When Fe2 Mn1 Sb1 (Fm$\bar{3}$m) is calculated with DFT-r2SCAN, the ΔE$_{f}$ is 0.22 eV atom⁻¹.